formula & space group & case & functional & remark & result \\
\hline
orthorhombic ordered TaGa0.5Al0.5 (110) & No. 47 & 4.6 Å thin film & DFT-PBE & - & average DOS within approximately ±0.2 eV of the Fermi level 0.723 states/eV per atom \\
orthorhombic CHf2N2Ti (010) & No. 44 & 9.0 Å thin film & PBE+rVV10L & - & average DOS within approximately ±0.2 eV of the Fermi level 0.271 states/eV per atom \\
tetragonal GeRuTi (001) & No. 129 & 18.2 Å thin film & DFT-PBEsol & - & average DOS within approximately ±0.2 eV of the Fermi level 0.445 states/eV per atom \\
Heusler TiAlRu2 & Fm-3m & - & DFT (r2SCAN) & - & average DOS within approximately ±0.2 eV of the Fermi level 0.845 states/eV per atom; Fermi-surface average of vF 3.459 10⁵ m/s \\
CoP & - & (001)-oriented film, t ≈ 11 Å, outermost P atoms replaced with As & DFT-PBEsol & - & average DOS within approximately ±0.2 eV of the Fermi level 0.455 states/eV per atom \\
Pt2Ga3 & P-3m1 & (0001) surface, 21.0 Å film & DFT (r2SCAN) & - & average DOS within approximately ±0.2 eV of the Fermi level 0.220 states/eV per atom \\
tetragonal InLiO (110) & No. 123 & 4.3 Å thin film & DFT-PBEsol & - & average DOS within approximately ±0.2 eV of the Fermi level 0.226 states/eV per atom \\
monoclinic HfN6Ti5 (100) & No. 12 & 19.4 Å thin film & DFT (r2SCAN) & - & average DOS within approximately ±0.2 eV of the Fermi level 0.423 states/eV per atom \\
hexagonal InS2Ta (11-20) & No. 187 & 6.7 Å thin film & DFT-PBE & doubtful & average DOS within approximately ±0.2 eV of the Fermi level 0.355 states/eV per atom \\
hcp Cd (0001) & No. 194 & 10.6 Å thin film & PBEsol+D3(BJ) & doubtful & average DOS within approximately ±0.2 eV of the Fermi level 0.225 states/eV per atom \\
rhombohedral Al2NbRu4Ti (11-20) & No. 166 & 6.4 Å thin film & DFT (r2SCAN) & - & average DOS within approximately ±0.2 eV of the Fermi level 0.585 states/eV per atom \\
B4N2AsP & R3m & (11-20) surface, 7.4 Å film & DFT-PBE & - & average DOS within approximately ±0.2 eV of the Fermi level 0.052 states/eV per atom \\